Computed values

r2SCAN gives the (102) surface plane of YCu2Si2 (I4/mmm) a surface energy of 1.59 J m-2.
r2SCAN+rVV10 predicts that the (10-11) surface plane of Ga2S3 (R-3m) (remark: perhaps lowered by a distortion) has a surface energy of 0.36 J m-2.
r2SCAN gives the (130) surface of Hf2TiPt3Zn3 (Cmcm) a surface energy of 1.67 J m-2.
r2SCAN predicts that the (100) surface of Lu3Ga2Al3O12 (Ia-3d) (remark: may be polar) has a surface energy of 2.49 J m-2.
r2SCAN+U gives the (310) surface of Cu2O3 (Fdd2) a surface energy of 0.87 J m-2.
r2SCAN gives the (010) surface plane of K (P63/mmc) a surface energy of 0.12 J m-2. In experiments on K (Im-3m), the mean surface energy is 0.12 J/m².
r2SCAN+rVV10 gives the (100) surface plane of TaV2 Laves phase (Fd-3m) a surface energy of 3.33 J m-2.
r2SCAN gives the (31-2) surface plane of Nd4TaN5 (C2/m) a surface energy of 0.79 J m-2.
r2SCAN+rVV10 predicts that the (10-11) surface plane of CsLaCd2Te2S2 (R-3m) has a surface energy of 0.43 J m-2.
r2SCAN+rVV10 gives the (111) surface of SmBi3 (Pm-3m) a surface energy of 0.53 J m-2.
r2SCAN predicts that the (100) surface of orthorhombic GeS (Pnma) has a surface energy of 0.11 J m-2.
r2SCAN gives the (001) surface plane of BeAlCrSe4 (Imma) a surface energy of 0.55 J m-2.